Calculated properties

With r2SCAN+rVV10, we obtain for Nb4SSe7 (P3m1, trigonal) (-3% isotropic strain within the (0001) plane) a calculated electronic band gap of 0.00 eV.
Calculations on CdMgO3Zn (P3m1, trigonal) (-1% isotropic strain within the (11-20) plane) with GW (G0W0 from PBE) yield a calculated electronic band gap of 2.43 eV.
Calculations on ClIK2 (Amm2, orthorhombic) with rev-vdW-DF2 yield a calculated electronic band gap of 3.79 eV.
Calculations on wurtzite CdS (+2% isotropic strain within the (10-10) plane) with HSE06@PBE yield a calculated electronic band gap of 1.96 eV. Measurements on unstrained CdS (wurtzite, P63mc) find a band gap of 2.42 eV (at Γ).
With HSE06, we obtain for MoTe4W (P-6m2, hexagonal) a calculated electronic band gap of 1.11 eV.
With HSE06@PBE, we obtain for Si3Sn (P-4m2, tetragonal) (uniaxial [110] strain of +2.25%, laterally clamped) a calculated electronic band gap of 0.76 eV.
Calculations on MoNbS6W (Cm, monoclinic) (under biaxial strain of +3% in the (010) plane, other dimensions fixed) with r2SCAN+D3(BJ) yield a calculated electronic band gap of 0.00 eV.
With LDA, we obtain for PtSSe (C2/m, monoclinic) (+1.5% isotropic strain within the (010) plane) (remark: doubtful: the result may owe much to the strain of another method's geometry) a calculated electronic band gap of 0.00 eV.